interstitial H in amorphous Sn-Zn oxide (Sn:Zn = 1:2), charge -1, as a hydroxyl whose O is bonded to Zn at 1.94 Å, Zn at 1.95 Å, with the next O 1.65 Å from H by DFT-r2SCAN (remark: a learned potential made the glass; this method's wavenumbers just missed their lab check) => harmonic O-H stretch wavenumber 3281 cm-1, O-H bond length 0.984 Å, Bader charge of H 0.62 e
interstitial H in amorphous Al-Sn-Zn-O with an Al:Sn:Zn atomic ratio of 1:2:4, -1 charge state, OH with O bonded to Sn×2 (2.05/2.15 Å), d(H···O) = 1.82 Å to the next O by DFT-r2SCAN (remark: a learned potential made the glass; this method's wavenumbers just missed their lab check) => harmonic O-H stretch wavenumber 3420 cm-1, O-H bond length 0.981 Å, Bader charge of H 0.62 e
interstitial H in amorphous In-Hf-O with an In/Hf atomic ratio of 5/1, charge +1, hydroxyl configuration, O coordinated to Hf at 2.10 Å and In at 2.10 Å, second-nearest O to H at 1.95 Å by DFT-r2SCAN (remark: a learned potential made the glass; this method's wavenumbers just missed their lab check) => harmonic O-H stretch wavenumber 3542 cm-1, O-H bond length 0.973 Å, Bader charge of H 0.59 e
interstitial H in amorphous In-La-O with an In/La atomic ratio of 5/1, charge +1, as a hydroxyl whose O is bonded to In at 2.28 Å, In at 2.35 Å, La at 2.79 Å, La at 2.85 Å, with the next O 1.84 Å from H by DFT-r2SCAN (remark: a learned potential made the glass; this method's wavenumbers just missed their lab check) => harmonic O-H stretch wavenumber 3291 cm-1, O-H bond length 0.987 Å, Bader charge of H 0.59 e